DFT results

compound  functional  result
N diffusing via the O-Si⁴⁺-O path in amorphous SiO₂ at a strain of +8.0% (model A, site 59, Si-O-Si bond angles of 133° and 174°)  PET-MAD (a learned potential)  formation energy relative to the atom in crystalline Si 2.84 eV; energy change in the hop 1.60 eV
Sb_Si at the a-Ti₀.₅₀Si₀.₅₀/Si contact (plane 4, site 6, 4 Si neighbours, wide sample 6)  a tunnelling model on HSE06 + spin-orbit coupling  log10 of the contact resistivity in Ω cm² -9.34
Si-site S at the junction of amorphous Ti₀.₅₀Si₀.₅₀ with Si (sample no. 6, layer 2, site no. 4, local environment: 2 Ti, 4 Si)  r2SCAN (VASP, relaxed)  segregation energy from the bulk -0.934 eV; shift of the electron barrier -0.247 eV; volume added by the dopant 8.76 Å³
Sn_Ge at the a-Ti₀.₅₀(Si,Ge)0.50/Si₀.₅Ge₀.₅ contact (plane 4, site 5, 1 Ge + 3 Si neighbours, wide sample 3)  PET-MAD (a learned potential, unrelaxed)  segregation energy from the bulk 0.111 eV